formula  space group  case  functional  result
MgZnGa₂Al₂O₈  Imm2, no. 44  neutral hydrogen interstitial (Hᵢ), 28-atom host supercell  hybrid DFT (HSE06)  calculated widest gap near the Fermi level 2.616 eV; calculated gap between filled and empty levels 2.616 eV; net spin moment of the cell 1 μB; largest spin moment on one atom 0.340 μB
Al2PBi  I-42d  Si substituting for P, 1 in 8  r²SCAN+SOC  substitution energy 1.98 eV